DFT results

Crystal & System & Functional & Remark & C_Q (e²qQ/h) of ¹⁷O [MHz] \\
\hline
non-crystalline In-Zn oxide of metal composition In:Zn = 1:3 & O atom (bonded to 1 In and 3 Zn; 3.33 Å from the defect) at an O vacancy with one H 3.5 Å away (charge -1; as H on metal; the missing O was bonded to 1 In and 3 Zn; the metals nearest to the vacant site are Zn at 1.5 Å, Zn at 2.0 Å, Zn at 2.1 Å, In at 2.1 Å and In at 3.5 Å) & HSE06 on r2SCAN geometries & such values missed their lab check; a learned potential made the glass; it may ionize in a larger cell; metals trap two of the electrons, and in HSE06 such forms are almost never as stable as charge +1; the sign means little, as η is near 1 & 2.96 \\
amorphous In-Ga-Zn-O (In:Ga:Zn = 1:4:1) & O atom (bonded to 2 Ga and 1 Zn; 3.94 Å from the defect) at an O vacancy (charge 0; the missing O was bonded to 1 In and 2 Ga; nearest metals In at 1.2 Å, Ga at 1.6 Å, Ga at 3.2 Å, Ga at 3.3 Å and Ga at 3.4 Å) & LAK on r2SCAN geometries & such values missed their lab check; a learned potential made the glass; includes a lasting rearrangement of the glass & -4.98 \\